Relaxed structures from a DFT study of N on O's site near the interface of amorphous HfO2 on amorphous InGa3Zn2O8

They can include metastable forms and reference structures, such as a clean host or a free molecule. Learned potentials proposed many of the starting structures, and made any amorphous part.

A periodic cell (Ga60Hf80In20NO319Zn40, charge +4, net moment 1 μB), relaxed in HSE06:
520
Lattice="11 11 0 -11 11 0 0 0 25.96" pbc="T T T"
O -4.762 8.444 -0.002
O 6.291 8.376 0.003
Ga 0.838 4.853 0.162
Ga 0.826 15.923 0.166
O 0.589 1.333 0.374
O 0.591 12.431 0.489
Ga -9.226 9.393 0.552
Ga 1.782 9.363 0.576
O 4.503 5.751 0.731
O 4.337 10.933 0.658
O -6.707 11.008 0.65
O 4.471 16.757 0.752
O 0.495 19.096 0.817
O -0.746 5.847 0.925
O 0.443 8.115 0.871
O 3.411 8.447 0.919
O -7.593 8.484 0.902
Zn 4.805 12.84 0.947
Zn -6.256 12.914 0.974
O -0.768 16.884 0.956
In -1.285 2.448 1.083
In -1.312 13.435 1.072
O -3.268 9.955 1.298
O 7.676 9.972 1.31
O 1.789 16.602 1.64
O 1.795 5.52 1.651
O -3.853 5.837 1.696
Zn -3.938 7.977 1.748
Zn -3.721 11.838 1.71
Zn 7.28 11.846 1.733
O -3.813 16.859 1.713
Zn 7.075 7.954 1.781
In -1.216 9.797 1.838
In 9.743 9.831 1.859
O -10.019 10.382 1.954
O 1.019 10.379 1.959
Zn 5.681 15.553 2.026
Ga -6.499 9.783 2.061
Ga 4.476 9.759 2.123
Ga -9.639 12.302 2.116
O -7.891 13.029 2.144
O 3.173 12.966 2.1
O 6.209 13.602 2.147
Zn -5.33 15.599 2.066
Ga 1.398 12.301 2.198
O -4.827 13.638 2.162
Ga 0.478 6.772 2.261
Zn 2.649 14.849 2.276
Ga 0.446 17.831 2.28
O 0.543 3.028 2.364
In 3.436 6.759 2.444
O -2.018 7.756 2.355
In 3.424 17.816 2.411
O -1.963 18.824 2.361
Ga -2.145 5.628 2.525
O -1.658 11.867 2.48
O 9.316 11.873 2.481
O -2.113 14.698 2.524
Ga -2.092 16.573 2.53
O -2.102 3.736 2.567
O 0.8 14.129 2.584
Zn 2.558 3.838 2.664
O -5.765 8.097 2.798
O 5.193 8.062 2.884
O -5.217 11.049 2.951
O 5.746 11.038 3.021
O 1.692 7.838 3.164
O 1.659 18.896 3.169
O 4.097 15.769 3.28
O 4.166 4.89 3.353
O -7.661 10.194 3.442
O -0.448 5.804 3.546
O 3.306 10.183 3.485
Zn -6.932 12.036 3.645
Zn -3.498 13.931 3.606
Zn 7.53 13.875 3.625
O -0.408 16.785 3.562
Ga 1.481 9.646 3.728
Ga -9.489 9.716 3.715
Zn 4.055 12.041 3.665
Ga 0.059 4.053 3.846
O -0.741 9.626 3.998
Ga 0.312 15.153 4.049
O 1.125 11.731 4.086
O -9.866 11.775 4.074
O -0.792 20.667 4.054
O -2.856 6.021 4.311
O -2.835 17.066 4.268
Ga -4.285 10.604 4.442
In -1.98 7.925 4.487
Ga 6.673 10.628 4.523
In -0.961 11.803 4.503
In 10.033 11.79 4.516
In -2.012 18.967 4.508
O 1.798 4.21 4.55
Ga -5.555 7.84 4.65
Ga 5.404 7.831 4.734
O -3.93 8.845 4.684
O 3.574 17.909 4.656
O 7.037 8.869 4.752
O 3.445 6.852 4.886
O 7.946 11.968 4.935
O -0.838 2.947 5.022
O -3.014 11.903 4.971
Ga 3.363 4.996 5.116
O -0.705 13.972 5.061
O 6.563 14.536 5.12
O 1.765 15.664 5.142
Ga 3.58 16.049 5.054
O 3.621 13.04 5.199
O -7.288 13.059 5.173
O -4.316 14.587 5.172
Ga -3.819 5.167 5.565
O 1.563 9.31 5.6
Ga -3.732 16.243 5.591
O 1.6 20.315 5.557
O -5.189 6.368 5.684
O 5.893 6.42 5.772
O -5.22 11.171 5.926
In -9.076 12.42 5.928
Ga 2.742 18.981 5.892
In 1.904 12.202 5.971
Ga 2.668 7.974 6.087
O 5.805 11.2 6.057
Zn -5.915 13.937 6.138
Zn 5.013 13.857 6.18
O -6.478 8.651 6.267
O 4.479 8.659 6.345
O -1.372 7.885 6.471
O -1.283 18.836 6.476
O -0.241 0.328 6.564
Zn -0.086 9.306 6.632
O -0.245 11.335 6.575
Zn -0.045 20.327 6.568
Ga -3.68 11.994 6.743
Ga 7.394 12.151 6.737
Ga -0.642 3.373 6.786
O 3.955 4.476 6.79
O 3.973 15.512 6.844
Ga -0.576 14.286 6.852
Ga -6.371 10.328 7.063
Zn 1.675 16.123 7.113
Ga 4.688 10.301 7.184
O -2.867 16.205 7.25
O 0.994 2.682 7.288
O -0.627 5.11 7.3
O -3.191 5.209 7.322
O -8.039 11.1 7.284
O 1.136 13.649 7.277
O 2.076 18.087 7.331
Zn -5.424 7.213 7.374
Zn 5.419 7.176 7.435
O 3.001 11.043 7.386
O -0.234 15.982 7.45
O -1.994 2.296 7.58
Ga -1.982 6.614 7.648
O 1.916 7.327 7.635
O -4.743 13.236 7.566
O 6.252 13.31 7.608
Ga -1.437 17.38 7.562
O 8.245 10.721 7.672
O -1.929 13.332 7.67
O -2.782 10.729 7.794
Zn 0.821 5.8 8.208
Ga -1.174 11.592 8.193
Ga 9.839 11.594 8.164
O -3.719 7.644 8.285
O 7.053 7.614 8.44
O 0.287 9.747 8.645
O -5.316 10.356 8.567
In -3.44 14.636 8.57
O 0.309 20.738 8.621
In -3.363 3.612 8.697
Ga 4.024 4.574 8.695
Ga 7.439 9.376 8.664
Ga -8.915 10.346 8.72
O 5.749 10.259 8.722
Ga 2.078 10.252 8.79
Ga 4.228 15.587 8.789
O -6.489 6.624 8.878
O 4.364 6.567 8.928
Ga -3.676 9.415 8.871
Zn 1.679 2.575 9.014
Zn 1.846 13.363 8.965
Ga 2.702 18.238 9.081
O -0.914 6.89 9.245
O -7.657 9.086 9.179
Zn -5.54 12.476 9.226
Zn 5.435 12.502 9.242
O -7.331 13.763 9.153
O 3.796 13.767 9.201
O 3.399 9.095 9.29
O -5.173 15.556 9.26
O 2.411 16.248 9.271
O -1.018 17.995 9.311
Ga 2.708 7.317 9.373
O 2.218 5.332 9.53
O 5.966 15.613 9.634
O -9.103 11.684 9.935
In 6.271 6.446 10.047
Ga -0.376 8.637 10.024
O 1.982 11.609 9.991
O -1.111 11.926 10.012
O 9.813 11.885 10.009
Ga -0.27 19.627 10.014
O -2.187 9.334 10.141
O 8.776 9.293 10.06
O 7.112 13.077 10.119
O -3.822 13.161 10.098
In -4.758 6.657 10.189
O -2.831 15.991 10.428
O 1.398 18.656 10.404
O -2.206 4.172 10.483
Ga -6.442 9.739 10.521
Ga 4.639 9.813 10.537
O 1.305 7.789 10.564
O -4.777 8.843 10.592
O 0.965 3.062 10.73
Ga -1.524 5.879 10.738
O 1.122 13.922 10.71
Ga -1.3 16.902 10.731
O -6.223 11.54 10.778
O 4.804 11.604 10.825
O 6.117 8.631 10.942
Ga 1.789 15.645 10.906
Ga -2.693 11.994 10.986
Ga 8.269 12.027 11.032
Zn 0.448 11.32 11.078
Zn -10.58 11.406 11.083
O -2.953 6.874 11.213
In -7.716 12.885 11.167
Ga 1.743 4.697 11.33
In 3.295 12.939 11.258
Ga 7.744 9.133 11.555
Zn -3.636 14.572 11.596
Zn 7.178 14.552 11.577
O 3.388 15.051 11.639
O 0.108 16.134 11.595
O 3.422 3.922 11.665
O -0.045 5.346 11.696
Ga -3.168 8.88 11.684
O 5.281 6.329 11.827
O 0.031 9.502 11.825
O 0.198 20.428 11.809
O -5.895 6.636 11.961
O -7.501 9.176 12.001
In -0.751 3.146 12.09
O 3.786 9.155 12.071
O -3.389 10.801 12.218
Ga 1.863 19.245 12.163
O 7.603 10.772 12.263
In -0.484 13.979 12.259
N -1.618 18.146 12.285
O -2.418 13.224 12.355
Ga 1.218 8.009 12.47
O 8.331 13.146 12.526
Ga 4.648 4.835 12.573
Ga 4.573 16.023 12.556
O -2.834 18.623 12.574
O -0.03 1.216 12.77
Zn 5.168 7.985 12.751
O 0.127 12.074 12.838
O 2.166 6.314 12.857
O 2.094 17.485 12.918
O -8.149 11.959 12.957
O 2.956 11.99 13.026
O -4.856 14.856 12.956
O 6.068 15.045 12.975
O 1.218 3.687 13.298
O -0.356 7.407 13.427
Zn -5.031 7.574 13.373
O -3.322 8.325 13.405
O -0.918 18.06 13.364
Zn -0.609 10.308 13.48
O 1.294 14.523 13.484
Zn -0.49 21.355 13.475
Zn 3.409 10.15 13.609
Zn -7.606 10.194 13.64
O -1.322 4.245 13.82
O -1.21 15.244 13.799
Hf 0.274 5.521 13.88
Hf 0.525 16.367 13.863
Hf 1.527 1.905 14.098
Hf -3.642 11.722 14.143
O 2.055 8.568 14.152
Hf 7.409 11.893 14.158
O 1.992 19.636 14.192
Hf 1.59 12.674 14.28
O 4.384 5.189 14.415
O 4.301 16.304 14.405
Zn -1.963 7.526 14.585
Hf 3.2 6.872 14.737
O 4.981 7.978 14.684
O -2.052 10.634 14.718
O 8.972 10.737 14.655
O -5.282 12.994 14.782
O 5.702 13.052 14.801
Hf 3.18 18.008 14.774
O -6.05 8.011 14.902
Zn -2.339 17.655 14.906
Hf -5.088 14.999 15.029
O -10.389 10.899 15.054
O 0.58 10.865 15.146
Hf 5.721 15.05 15.09
O 6.127 10.626 15.231
O -4.848 10.585 15.272
O -2.58 13.078 15.315
O 1.681 5.637 15.393
O 8.443 13.158 15.377
O -3.444 16.062 15.36
O 1.8 16.602 15.42
O -7.641 10.521 15.53
O 3.285 10.591 15.483
O -8.048 13.364 15.514
O -3.672 5.063 15.589
O -0.89 5.945 15.637
O 2.961 13.381 15.61
O -0.688 16.811 15.619
O 0.298 2.308 15.691
O 0.14 13.322 15.668
Hf -1.842 4.1 15.833
Hf -1.585 14.869 15.833
O 7.976 7.978 16.028
Hf -1.102 11.797 16.128
Hf 9.953 11.878 16.093
Hf -6.434 11.988 16.15
O -3.011 7.905 16.164
Hf 1.591 9.414 16.192
Hf -9.467 9.481 16.191
Hf 4.601 11.964 16.159
Hf 6.161 8.856 16.376
Hf -4.809 8.856 16.481
O 2.785 7.684 16.596
O 2.695 18.687 16.647
O 0.015 8.105 16.731
O 0.011 19.073 16.69
O -5.405 14.982 17.019
Hf 1.804 3.002 17.144
O -0.047 4.124 17.111
Hf 0.681 6.176 17.114
O 5.399 14.966 17.071
Hf 0.784 17.214 17.126
Hf 1.863 14.016 17.247
O 0.076 15.106 17.18
O 5.526 7.153 17.433
O 10.215 10.378 17.439
O -5.516 7.175 17.52
O -0.881 10.378 17.544
O -5.05 12.2 17.615
O 5.948 12.199 17.628
O -2.48 15.334 17.598
O -2.564 4.274 17.73
Hf -1.838 19.52 17.7
Hf -4.156 5.603 17.848
Hf -1.857 8.483 17.789
O 7.501 9.706 17.82
O -1.48 1.811 17.882
O -3.493 9.695 17.909
O 4.963 9.688 17.873
O -8.779 10.09 17.905
O 2.222 10.074 17.898
O -7.472 12.936 17.888
O -1.483 12.878 17.866
Hf -4.123 16.605 17.86
O 2.186 4.834 18.012
O -6.027 9.703 17.952
O 3.511 12.881 17.953
O 2.265 15.836 18.085
O 1.07 1.732 18.487
Hf -7.306 8.105 18.476
Hf 3.694 8.078 18.456
O 1.042 12.719 18.53
O -2.726 17.891 18.627
O -2.773 6.841 18.706
Hf -5.693 13.845 18.804
Hf 5.275 13.829 18.841
Hf -0.957 3.63 18.935
O -0.248 5.76 18.939
Hf -0.947 14.687 18.946
O -0.219 16.797 18.921
O 1.672 7.506 18.989
O 1.675 18.527 19.006
Hf 6.418 10.93 19.213
Hf -4.57 10.953 19.233
Hf 10.09 11.386 19.235
Hf -8.298 11.515 19.315
Hf -0.893 11.47 19.259
Hf 2.681 11.48 19.357
O -4.895 15.78 19.445
O 6.111 15.734 19.475
O -0.85 19.499 19.509
O -0.864 8.397 19.575
O 3.864 6.446 19.656
O 3.858 17.483 19.71
O -4.061 13.116 19.797
O 6.916 13.077 19.812
Hf 1.781 5.61 19.933
O -6.346 11.95 19.977
O 4.631 11.926 20.01
Hf 1.789 16.647 19.965
O -7.728 9.438 20.111
O 3.292 9.415 20.093
O -2.603 10.821 20.11
O 8.361 10.78 20.074
O -10.195 10.81 20.176
O 0.785 10.758 20.166
O -2.194 15.584 20.213
O 0.747 3.87 20.297
O -2.131 4.507 20.311
O 0.727 14.915 20.33
O -1.083 2.037 20.428
O -6.774 14.454 20.433
Hf -1.528 17.548 20.435
Hf -1.543 6.496 20.481
Hf 0.953 8.756 20.533
O -1.119 13.123 20.472
O 4.199 14.45 20.468
Hf 0.98 19.801 20.527
O -4.843 9.766 20.924
O 6.14 9.765 20.937
O -8.606 12.616 21.11
O 2.332 12.627 21.142
Hf 4.731 5.336 21.203
Hf 4.727 16.343 21.226
O 0.413 6.774 21.287
O -2.938 7.699 21.34
Hf -3.394 14.292 21.3
Hf 7.533 14.299 21.288
O 0.408 17.832 21.275
O -2.947 18.709 21.302
Hf 0.582 2.256 21.521
Hf 0.549 13.338 21.599
O 2.667 5.605 21.744
Hf -2.883 9.648 21.805
Hf 8.095 9.649 21.804
O 2.649 16.619 21.778
Hf -6.612 9.072 21.88
Hf 4.37 9.062 21.883
O -0.71 9.469 21.945
O -0.74 20.503 21.919
O -4.389 4.942 22.024
O -5.717 7.203 22.041
O 5.292 7.2 22.015
Hf -6.775 13.025 22.003
Hf 4.183 13.024 22.029
O -4.372 15.922 21.995
O 2.287 8.44 22.14
O 2.281 19.468 22.155
O -1.861 16.723 22.43
O -1.882 5.748 22.522
O -6.744 10.987 22.527
O 4.194 10.979 22.54
O -4.759 13.171 22.499
O 6.188 13.176 22.517
O -2.328 2.808 22.889
O -2.289 13.858 22.934
O -6.764 14.98 22.899
O 4.204 14.987 22.924
Hf -3.767 17.693 22.933
Hf -3.779 6.723 22.973
O 0.482 3.453 23.109
Hf 1.631 6.775 23.087
Hf 1.623 17.81 23.094
O 0.433 0.934 23.223
O 0.495 14.515 23.188
O 0.413 11.975 23.285
O 7.201 8.716 23.484
O -3.856 8.766 23.455
O -2.319 10.769 23.48
O 8.649 10.776 23.486
Hf -0.368 21.175 23.736
Hf -1.32 4.331 23.814
Hf -0.328 10.161 23.752
Hf -1.372 15.432 23.89
O 0.372 8.223 23.998
O -6.759 8.94 24.016
O 4.256 8.938 24.03
O -7.834 12.727 24.011
O 0.307 19.24 23.971
O 3.147 12.741 24.064
O 3.1 6.362 24.411
Hf -3.91 13.22 24.409
Hf 7.093 13.23 24.403
O 3.076 17.369 24.426
O 0.286 5.793 24.489
O -5.238 5.98 24.492
O 5.784 5.979 24.464
O 0.291 16.835 24.515
Hf -7.073 10.882 24.559
Hf 3.906 10.872 24.575
Hf 1.268 2.171 24.671
O -4.918 11.335 24.69
O 6.061 11.342 24.68
Hf 1.255 13.206 24.73
O -2.51 17.539 24.695
Hf 4.125 4.493 24.78
O -2.597 6.75 24.772
Hf 4.126 15.505 24.8
O -2.964 3.976 24.995
O -9.08 10.343 24.972
O 1.897 10.354 25.01
Hf -3.498 9.963 25.13
Hf 7.469 9.969 25.145
O -2.982 14.937 25.065
Hf -0.819 7.366 25.385
Hf -6.392 7.483 25.356
Hf 4.625 7.465 25.364
O -5.588 14.022 25.4
O 5.425 14.041 25.418
Hf -0.841 18.402 25.396
O -0.342 3.492 25.508
O 2.31 3.828 25.463
O -1.392 9.437 25.481
O -1.437 20.429 25.498
O -0.346 14.542 25.559
O 2.325 14.842 25.58
Zn -3.769 5.516 25.786
Zn -3.807 16.501 25.805
O -2.807 12.309 25.898
O 8.188 12.333 25.896
